First-principles data

compound  case  functional  remark  result
RuCp2 adsorbed on Ru(10-15) precovered with 1.8 (Cp) per nm²  slab cell with a surface area of 1.69 nm²  optB88-vdW//rev-vdW-DF2  the same calculation in rev-vdW-DF2 missed its lab check on clean surfaces; an adsorbate's ring lies on the surface, and has nearly left its metal  ΔE$_{ads}$ (negative for stable adsorption) -2.47 eV
H$_2$ adsorbed on a (211) rhodium surface already carrying 2.2 acetylacetonate groups per square nanometer  1.78 nm² cell, acac: acetylacetonate  optB88-vdW//rev-vdW-DF2  the same calculation in rev-vdW-DF2 missed its lab check on clean surfaces; it may split as it lands  ΔE$_{ads}$ (negative for stable adsorption) -0.14 eV
GeH$_4$ adsorbed on Si(111) with monolayer CH$_3$ termination of the top Si atoms  intact molecule, surface coverage 0.87 nm^-2  rev-vdW-DF2//r2SCAN+rVV10  not checked against measurements  binding energy to the surface (negative if bound) -0.14 eV
Ir(acac)(CO)$_2$ adsorbed on Ir(111) precovered with 15.5 Zn per nm²  1.61 nm² cell, acac: acetylacetonate  optB88-vdW//rev-vdW-DF2  the same calculation in rev-vdW-DF2 missed its lab check on clean surfaces  ΔE$_{ads}$ (negative for stable adsorption) -1.09 eV